Simulation summary

| Crystal | System | Method | Remark | Reaction energy without zero-point or thermal corrections [eV] | ΔG_rxn (200 °C, each gas at 1 bar) [eV] | ΔG_rxn (300 °C, each gas at 1 bar) [eV] | ΔG_rxn (400 °C, each gas at 1 bar) [eV] |
|---|---|---|---|---|---|---|---|
| reaction WF6(g) + 3 H2O(g) → W(cr) + 3/2 O2(g) + 6 HF(g) | - | r2SCAN+rVV10//rev-vdW-DF2 | this method missed its lab check, putting depositions too far uphill | 10.38 | 7.86 | 7.38 | 6.90 |
| reaction Ti(N(CH3)2)4(g) + 2/3 Si3H8(g) → TiSi2(s) + 2 HN(CH3)2(g) + 2 CH3NCH2(g) + 8/3 H2(g) | - | optB88-vdW//rev-vdW-DF2 | this method missed its lab check, putting depositions too far uphill | 2.57 | -0.66 | -1.28 | -1.90 |
| net deposition reaction HfCl4 (g) + 3 SiH3CH3 (g) -> HfSi (s) + 2 SiCl2 (g) + 3 H2 (g) + 3 CH4 (g) | - | optB88-vdW//rev-vdW-DF2 | this method missed its lab check, putting depositions too far uphill | 2.96 | 0.74 | 0.29 | -0.16 |
| reaction 1/2 [Al(N(CH3)2)3]2(g) + 1/2 [Cu(Me-amd)]2(g) → Cu(s) + Al(N(CH3)2)2(Me-amd)(g) + CH3NCH2(g) + 1/2 H2(g) | Me-amd: N,N'-dimethylacetamidinate | optB88-vdW//rev-vdW-DF2 | this method missed its lab check, putting depositions too far uphill | 0.63 | -0.92 | -1.20 | -1.48 |
| reaction 2 Co(iPr-amd)2(g) + 11 Al(CH3)3(g) + 19/2 H2(g) → Co2Al9(s) + 2 AlH2(iPr-amd)(g) + 6 CH3CHCH2(g) + 4 HCN(g) + 27 CH4(g) | iPr-amd: N,N'-diisopropylacetamidinate | optB88-vdW//rev-vdW-DF2 | this method missed its lab check, putting depositions too far uphill | -12.62 | -20.54 | -22.31 | -23.98 |
| the reaction 5 AlH3(N(CH3)3)(g) + Ni(CH2CHCH2)2(g) → NiAl3(s) + 2 AlH2(CH2CHCH2)(g) + 5 N(CH3)3(g) + 11/2 H2(g) | - | RPBE//rev-vdW-DF2 | this method missed its lab check, putting depositions too far uphill | -1.67 | -5.99 | -6.82 | -7.65 |
| reaction Mo(C6H6)2(g) + NH3(g) → MoN(s) + 6 C2H2(g) + 3/2 H2(g) | - | optB88-vdW//rev-vdW-DF2 | this method missed its lab check, putting depositions too far uphill | 12.07 | 6.85 | 5.93 | 5.00 |
| reaction Co(iPr-amd)2(g) + 2 SiCl4(g) + H2(g) → CoSi2(s) + 6 C2H4(g) + 4 HCN(g) + 8 HCl(g) | iPr-amd: N,N'-diisopropylacetamidinate | rev-vdW-DF2 | this method missed its lab check, putting depositions too far uphill | 16.23 | 4.27 | 2.09 | -0.08 |
| the reaction Zr(N(CH3)2)3Cp(g) + Si2Cl6(g) + 4 H2(g) → ZrSi2(s) + 3 CH3NCH2(g) + 5/2 C2H4(g) + 6 HCl(g) | - | r2SCAN+rVV10//rev-vdW-DF2 | this method missed its lab check, putting depositions too far uphill | 9.08 | 4.63 | 3.75 | 2.88 |
| reaction 7/2 [Al(N(CH3)2)3]2(g) + [NiCl2]2(g) → Ni2Al3(s) + 4 Al(N(CH3)2)2Cl(g) + 13 CH3NCH2(g) + 13/2 H2(g) | - | RPBE//rev-vdW-DF2 | this method missed its lab check, putting depositions too far uphill | 9.47 | -7.38 | -10.37 | -13.37 |
| reaction Ni(Me-amd)2(g) + 15 O3(g) → Ni(s) + 4 CO2(g) + 4 HCN(g) + 15 O2(g) + 7 H2O(g) | Me-amd: N,N'-dimethylacetamidinate | r2SCAN+rVV10//rev-vdW-DF2 | this method missed its lab check, putting depositions too far uphill | -52.39 | -62.41 | -64.46 | -66.47 |
| reaction Ru(CH2CHCHCH2)(PhEt)(g) → Ru(s) + cyclo[C(CHCH2)CHCHCHCHCH](g) + 2 C2H4(g) | PhEt: ethylbenzene | r2SCAN+rVV10//rev-vdW-DF2 | this method missed its lab check, putting depositions too far uphill | 0.75 | -1.07 | -1.42 | -1.76 |
| the reaction Ir(hfac)(CO)2(g) + 15/2 N2O(g) → Ir(s) + 5/2 CF2O(g) + 9/2 CO2(g) + 15/2 N2(g) + HF(g) | hfac: hexafluoroacetylacetonate | RPBE//rev-vdW-DF2 | this method missed its lab check, putting depositions too far uphill | -19.68 | -25.19 | -26.23 | -27.29 |
| reaction 3 Ni(s) + SiH4(g) → Ni3Si(s) + 2 H2(g) | - | RPBE//rev-vdW-DF2 | not checked against measurements | -1.72 | -2.25 | -2.35 | -2.46 |
| reaction ZrBr4(g) + 3 Al(CH3)3(g) → ZrAl3(s) + 5/2 C2H6(g) + 4 CH3Br(g) | - | RPBE//rev-vdW-DF2 | this method missed its lab check, putting depositions too far uphill | 2.72 | 2.48 | 2.38 | 2.29 |
| reaction Ni(EtCp)2(g) + 1/2 [Al(N(CH3)2)3]2(g) → NiAl(s) + 2 cyclo[C(CHCH3)CHCHCHCH](g) + 3/2 HN(CH3)2(g) + 3/2 CH3NCH2(g) + H2(g) | - | optB88-vdW//rev-vdW-DF2 | this method missed its lab check, putting depositions too far uphill | 3.84 | -0.07 | -0.79 | -1.50 |
| reaction Ru(C6H6)(chd)(g) + 3 [AlH(CH3)2]2(g) → RuAl6(s) + 2 C6H6(g) + H2(g) + 6 CH3(g) + 6 CH4(g) | chd: 1,3-cyclohexadiene | rev-vdW-DF2 | this method missed its lab check, putting depositions too far uphill | 5.40 | -1.50 | -2.84 | -4.16 |
| reaction Al(CH3CH(CH2)CH3)3(g) + Ru(chd)(CO)3(g) → RuAl(s) + chd(g) + 3 CH3C(CH2)CH3(g) + 3 CO(g) + 3/2 H2(g) | chd: 1,3-cyclohexadiene | optB88-vdW//rev-vdW-DF2 | this method missed its lab check, putting depositions too far uphill | 3.63 | -1.54 | -2.48 | -3.42 |
| reaction Mo(CH2CHCH2)Cp(CO)2(g) + 16/3 O3(g) → Mo(s) + 8 CO2(g) + 2 CO(g) + 5 H2(g) | - | RPBE//rev-vdW-DF2 | this method missed its lab check, putting depositions too far uphill | -37.79 | -43.86 | -44.97 | -46.08 |
| the reaction Ti(CH3)2Cp2(g) → TiC(s) + 7 C(s) + 4 CH4(g) | - | RPBE//rev-vdW-DF2 | this method missed its lab check, putting depositions too far uphill | -4.68 | -6.46 | -6.79 | -7.11 |
| reaction 106/5 CuAl(s) + Cu(acac)2(g) → 37/15 Cu9Al4(s) + 4/3 Al2O3(s) + 13/6 Al4C3(s) + 7/2 CH4(g) | acac: acetylacetonate | RPBE//rev-vdW-DF2 | this method missed its lab check, putting depositions too far uphill | -13.02 | -14.05 | -14.16 | -14.30 |
| reaction Rh(MeCp)(chd)(g) + 33/4 CH3OH(g) → Rh(s) + 33/4 CO(g) + 12 CH4(g) | chd: 1,3-cyclohexadiene | r2SCAN+rVV10//rev-vdW-DF2 | this method missed its lab check, putting depositions too far uphill | 0.10 | -8.46 | -9.99 | -11.50 |
| the reaction MoH2Cp2(g) + 2 SiH3CH3(g) → MoSi2(s) + CpH(g) + 7/2 C2H2(g) + 11/2 H2(g) | - | RPBE//rev-vdW-DF2 | this method missed its lab check, putting depositions too far uphill | 7.21 | 2.01 | 1.07 | 0.13 |
| 5 TiCl4(g) + 16 SiH2Cl2(g) → Ti5Si3(s) + 13 SiCl4(g) + 16 H2(g) | - | optB88-vdW//rev-vdW-DF2 | this method missed its lab check, putting depositions too far uphill | 3.01 | 0.57 | 0.18 | -0.24 |
| reaction Ni(CH2CHCH2)2(g) + 2 SiH2I2(g) → NiSi(s) + SiI4(g) + 2 C2H4(g) + C2H2(g) + 2 H2(g) | - | rev-vdW-DF2 | this method missed its lab check, putting depositions too far uphill | 0.70 | -1.30 | -1.68 | -2.05 |
| reaction 2 Ni(iPr-amd)2(g) + 1/2 Si2Cl6(g) + 15/2 H2(g) → Ni2Si(s) + 4 CH3CH(CH3)NCHCH3(g) + 4 CH3CHCH2(g) + 3 HCl(g) + 4 NH3(g) | iPr-amd: N,N'-diisopropylacetamidinate | optB88-vdW//rev-vdW-DF2 | this method missed its lab check, putting depositions too far uphill | 0.62 | -4.30 | -5.41 | -6.49 |
| reaction Hf(N(CH3)2)4(g) + 2 SiH4(g) → HfSi2(s) + 4 CH3NCH2(g) + 6 H2(g) | - | optB88-vdW//rev-vdW-DF2 | this method missed its lab check, putting depositions too far uphill | 5.02 | -0.02 | -0.90 | -1.80 |
| the reaction TiI4(g) + 1/2 Si2Cl6(g) + 7/2 H2(g) → TiSi(s) + 3 HCl(g) + 4 HI(g) | - | r2SCAN+rVV10//rev-vdW-DF2 | this method missed its lab check, putting depositions too far uphill | 5.40 | 3.87 | 3.58 | 3.30 |
| reaction Sc(Me-amd)Cp2(g) + 5/2 [AlI3]2(g) + 6 H2(g) → Al3Sc(s) + 2 AlCp(g) + CH3NCCH2(g) + HCN(g) + 15 HI(g) | Me-amd: N,N'-dimethylacetamidinate | r2SCAN+rVV10//rev-vdW-DF2 | this method missed its lab check, putting depositions too far uphill | 25.53 | 17.67 | 16.25 | 14.86 |
| reaction 4 W(s) + N2H4(g) → 2 W2N(s) + 2 H2(g) | - | rev-vdW-DF2 | not checked against measurements | -1.82 | -2.67 | -2.75 | -2.83 |
| reaction 11/3 Ni2Al3(s) + Ni(CO)4(g) → 4/3 Al2O3(s) + 25/3 NiAl(s) + 4 C(s) | - | optB88-vdW//rev-vdW-DF2 | this method missed its lab check, putting depositions too far uphill | -15.70 | -13.98 | -13.65 | -13.30 |
| reaction Co(tmeda)Cl2(g) + SiH4(g) → Co(s) + CH3N(CH3)CHCHN(CH3)CH3(g) + SiCl2(g) + 3 H2(g) | tmeda: tetramethylethylenediamine | r2SCAN+rVV10//rev-vdW-DF2 | this method missed its lab check, putting depositions too far uphill | 2.77 | 0.42 | 0.01 | -0.40 |